When the gas-phase ligand exchange Pt(CH3)2(cod) + SiH3N(CH3)2 → Pt(N(CH3)2)(CH3)(cod) + SiH3CH3 (cod: 1,5-cyclooctadiene) is calculated with ωB97M-V//ωB97X-D3(BJ) (remark: not checked against measurements), the ΔH‡(298 K) relative to separated reactants on the singlet surface is 146.4 kJ/mol.
When the gas-phase formation of NbFI4 and HF from NbF2I3 and HI by protonolysis is calculated with PBE0-D3(BJ)//ωB97X-D3(BJ) (remark: the same calculation in ωB97M-V missed its lab check on activation energies), the ΔH‡(298 K) relative to separated reactants on the singlet surface is 42.9 kJ/mol.
We ran r²SCAN-D4//ωB97X-D3(BJ) on the gas-phase oxidative addition Rh(C2H4)2(acac) + SiH2Cl2 → Rh(SiH2Cl)(C2H4)2(acac)Cl (acac: acetylacetonate) (remark: the same calculation in ωB97M-V missed its lab check on activation energies; part of the path wasn't followed, so the barrier may be higher) and found that its ΔH‡(298 K) relative to separated reactants on the singlet surface is 52.2 kJ/mol.
When the gas-phase ligand exchange SiBr4 + Ga(CH3)3 → SiBr3CH3 + Ga(CH3)2Br is calculated with r²SCAN-D4//ωB97X-D3(BJ) (remark: not checked against measurements), the ΔH‡(298 K) relative to separated reactants on the singlet surface is 98.7 kJ/mol.
We ran ωB97M-V//ωB97X-D3(BJ) on the gas-phase ligand-exchange reaction Ti(CH3)Cl3 + SiH3N(CH3)2 → Ti(N(CH3)2)(CH3)Cl2 + SiH3Cl (remark: not checked against measurements) and found that its ΔH‡(298 K) relative to separated reactants on the singlet surface is 31.0 kJ/mol.
We ran ωB97M-V//ωB97X-D3(BJ) on the gas-phase ligand exchange RhCl3 + Si(CH3)3(N(CH3)2) → Rh(N(CH3)2)Cl2 + SiCl(CH3)3 (remark: not checked against measurements; a ground state's spin is unsure) and found that its ΔH‡(298 K) relative to separated reactants on the triplet surface is -45.7 kJ/mol.
We ran PBE0-D3(BJ)//ωB97X-D3(BJ) on the gas-phase abstraction reaction between Cu(acac)2 and NH2 producing Cu(CH3C(O)CHC(CH2)O)(acac) plus NH3 (acac: acetylacetonate) (remark: the same calculation in ωB97M-V missed its lab check on activation energies) and found that its ΔH‡(298 K) relative to separated reactants on the triplet surface is 10.1 kJ/mol.
We ran CCSD(T)//ωB97X-D3(BJ) on the formation of PtH(CH3O)(CH3)2(CO)2 from Pt(CH3)2(CO)2 and CH3OH by gas-phase oxidative addition (remark: the same calculation in ωB97M-V missed its lab check on activation energies; its basis overbinds saddles with such heavy atoms, so the barrier is probably too low) and found that its ΔH‡(298 K) relative to separated reactants on the singlet surface is 265.2 kJ/mol.